According to PBEsol+D3(BJ), the point defect V_Sb^× (site 2 of 4) in Al3PSb2 in P3m1, no. 156 (36-atom supercell, referenced to the pure elements) (remark: doubtful: it includes the strain energy of another functional's geometry) has a formation energy of 3.29 eV.
According to HSE06, the Cu8Au2Ge(110) surface in C2/m, no. 12 (9.6 Å thick) has a computed band gap of 0.00 eV.
At the r2SCAN level, SnCs2Br2Cl2I2 in Fmmm, no. 69 shows a volume of 38.6 Å³/atom.
At the WC level, the point defect Pb_Al in Ca3Al3Si2NbO14 in P321, no. 150 (substituted fraction x = 1/6) shows a net spin moment of the cell of 0.999 μB and a largest spin moment on one atom of 0.127 μB.
According to HSE06, the Ga2STe2(100) surface in Imm2, no. 44 (12.3 Å thick) has a computed band gap of 2.40 eV.
According to optPBE-vdW, the point defect Hf_Ni in L12 Ni3Pt (substituted fraction x = 1/24) (remark: doubtful: it includes the strain energy of another functional's geometry) has a substitution energy of -2.22 eV.
At the LDA level, the Bi2AuPtBa(100) surface in P2_1/m, no. 11 (10.0 Å thick) shows a work function of 3.58 eV.
According to rVV10, GaSe in Cm has a computed band gap of 0.30 eV. In the lab, GaSe (hexagonal layered) shows a band gap of 2.03 eV (direct).
At the MACE-MPA-0 (machine-learned potential) level, VZrHf5Sb2 in Amm2, no. 38 shows a transverse speed of sound in a polycrystal of 2.037 km/s and an elastic Debye temperature of 244.8 K.
At the LDA level, WC-type molybdenum mononitride shows a density of states within about 0.4 eV of the Fermi level of 0.557 states/eV per atom.
At the vdW-DF3-opt1 level, the (10-11) surface of Zn4Al in R-3m (9.6 Å film) (remark: doubtful: it includes the strain energy of another functional's geometry) shows a surface energy of 0.95 J/m2.
According to HSE06, Sn substituting for Bi (site 1 of 2) in SiBi4Te7 in P-3m1 (1 in 16) (remark: doubtful: it includes the strain energy of another functional's geometry) has a substitution energy of 0.27 eV.
At the r2SCAN level, the nickel metasilicate(001) surface in C2/c, no. 15 (4.9 Å thick) shows a net magnetic moment of 0.40 μB/atom.
According to PBEsol, the point defect Se_O in eta-carbide-type Cu3Ti3O (substituted fraction x = 1/4) has a density of states within about 0.4 eV of the Fermi level of 0.918 states/eV per atom.
At the r2SCAN level, the point defect Ge_N in copper nitride in Pm-3m, no. 221 (substituted fraction x = 1/8) shows a lattice constant a of 3.788 Å, a mean distance from the doped site to its 6 nearest neighbours of 2.485 Å and a change in volume per atom of -0.125 %.
According to PBEsol, the point defect V_Cd^× (site 2 of 4) in Cd2MgS3 in Cm, no. 8 (36-atom supercell, referenced to the pure elements) has a formation energy of 4.29 eV.
At the WC level, the point defect Zr_Nb^× in NbZrN2 in P6_3mc, no. 186 (32-atom supercell, referenced to the pure elements) (remark: doubtful: it includes the strain energy of another functional's geometry) shows a formation energy of -1.36 eV.
According to LDA, the FeSrN2(110) surface in P2_1/c, no. 14 (8.8 Å thick) (remark: doubtful: it includes the strain energy of another functional's geometry) has a surface energy of 1.22 J/m2.
According to HISS, the Bi2AsTe(10-10) surface in R-3m, no. 166 (7.8 Å thick) (remark: doubtful) has a density of states within about 0.2 eV of the Fermi level of 0.377 states/eV per atom.
According to r2SCAN, the point defect V_O^× (next to 1 Co and 2 Mn) in a sheet of CoMn2O6 (27-atom supercell) (remark: not the ground state) has a net spin moment of the cell of 21 μB and a largest spin moment on one atom of 2.690 μB.
According to DD-r2SCANH, h-BN in P63/mmc has a computed widest gap near the Fermi level of 6.692 eV and a computed gap between filled and empty levels of 6.692 eV. Experiment gives it a band gap of 6.4 eV (hexagonal, approximate).
According to rev-vdW-DF2, the point defect Hg_Ga in GaAu2Sr5 in Fmmm, no. 69 (substituted fraction x = 1/4) (remark: doubtful: it includes the strain energy of another functional's geometry) has a substitution energy of -0.39 eV.
At the HSE06 level, the point defect V_As^× (site 2 of 4) in Ga7P3As4 in R3m, no. 160 (42-atom supercell) (remark: doubtful) shows a net spin moment of the cell of 0.500 μB and a largest spin moment on one atom of 0.053 μB.
At the r2SCAN level, the point defect Ag_Au in CuAuYMg in F-43m, no. 216 (substituted fraction x = 1/8) shows a substitution energy of 1.11 eV.